Crystal & Symmetry & Case & Theory & Remark & Vacuum work function [eV] \\
\hline
Ta2Ir2AlSb & I-42d & (110) surface, 6.4 Å film & DFT-LDA & - & 4.62 \\
CaAu₃Zn₃ & - & slab cut parallel to the (0001) plane, film thickness ~10 Å, plane indexed on the ordered lattice & GGA-PBEsol & - & 3.41 \\
TiSnS₃Se & Imm2 & (110) facet, 5.0 Å thick layer & r²SCAN & - & 5.11 \\
PdSnSe₂ & - & slab cut parallel to the (112̄0) plane, thickness ≈ 8 Å, indices referred to the ordered cell, Ge substituted for the outermost Sn & HSE & - & 4.82 \\
BaSr₄Zn & P4/mmm & (101) facet, 11.6 Å thick layer & HISS & - & 2.51 \\
InSbSSe2 & - & neutral In vacancy in a sheet, 35-atom cell & GGA-PBEsol & doubtful: the cells may differ in a second way, such as a distortion that only some of them made, so their differences needn't come from the stated change & 5.46 \\
WMoC & Pca21 & (100) surface, 6.0 Å film & GGA-PBEsol & - & 4.36 \\
Y3NiGa3Sn2 & P-62m & (10-10) surface, 18.7 Å film & HSE03 & - & 3.44 \\
SrCd2 & - & (110) film, about 11 Å thick, with Mg for the outermost Cd & r²SCAN & - & 3.00 \\
Au2AgZn & P4/mmm & (110) surface, 6.3 Å film & r2SCAN+D3(BJ) & - & 4.61 \\
ordered W₀.₅Mo₀.₅GeSi & Amm2 & (010) facet, 9.2 Å thick layer & HSE & - & 4.33 \\
ordered Hf₀.₅Zr₀.₅S₁.₂₅Te₀.₇₅ & - & sulfur-site arsenic (AsS) (site 3 of 5) in a sheet, 1 out of 15 & HSE & - & 5.67 \\
AgCuS6 & C2/m & sheet, 2 layers & HISS & - & 5.70 \\
CaLaZnIn & F-43m & (110) surface, 8.0 Å film & HISS & - & 3.50 \\
Co₄Ga₃Ge & P4/mmm & (110) facet, 8.0 Å thick layer & HSE12 & doubtful & 4.17 \\
BaZnGe3 & I4mm & (100) surface, 7.1 Å film & r²SCAN & - & 3.48 \\